{"formula": "monoclinic PbB2Se4", "sg": "P2_1/c", "xc": "DFT-r2SCAN", "volume [Å³/atom]": 23}